The etch step H2O2(g) → H2O (near the surface, with no covalent bond to it) + O (on its neighbour Si and the site's own Si), with the surface's Si-Si (the named bond) parted (the first reaction of H2O2 near the Si-Si back bond of (*Si)2Si(OH)2; once the site has reacted with 1 H2O) on Si(100)-(2×1), with one H on each dimer atom (1.18 nm² cell) was studied in transition-state theory on rev-vdW-DF2//r2SCAN+rVV10 (remark: r2SCAN+rVV10 missed its lab check on barriers; another bond may react more easily), where its log10 of the reaction rate per free site (s⁻¹) from the gas at 1 Torr and 25 °C equals -0.5, its log10 of the reaction rate per free site (s⁻¹) from the gas at 1 Torr and 250 °C equals 0.2, its log10 of the reaction rate per free site (s⁻¹) from the gas at 1 Torr and 600 °C equals 0.8, its log10 of the first-order rate constant in s⁻¹ for reaction of the adsorbed reactant at 25 °C equals 2.4, its log10 of the first-order rate constant in s⁻¹ for reaction of the adsorbed reactant at 250 °C equals 6.6 and its log10 of the first-order rate constant in s⁻¹ for reaction of the adsorbed reactant at 600 °C equals 9.0. The etch step (*O)2Si(OH)2 + H3PO4(g) → (*O)Si(OH)2(OPO(OH)2) + *OH (H3PO4 breaking the Si-O back bond; once the site has reacted with 1 H2O) on α-cristobalite SiO2(101) with 4.9 single silanols per nm² (1.63 nm² cell) was studied in transition-state theory on RPBE//r2SCAN+rVV10 (remark: r2SCAN+rVV10 missed its lab check on barriers; a higher saddle may lie on the way; the saddle may be that of another motion), where its log10 of the reaction rate per free site (s⁻¹) from the gas at 1 Torr and 600 °C equals -6.2, its log10 of the first-order rate constant in s⁻¹ for reaction of the adsorbed reactant at 25 °C equals -13.4, its log10 of the first-order rate constant in s⁻¹ for reaction of the adsorbed reactant at 250 °C equals -2.6 and its log10 of the first-order rate constant in s⁻¹ for reaction of the adsorbed reactant at 600 °C equals 3.2.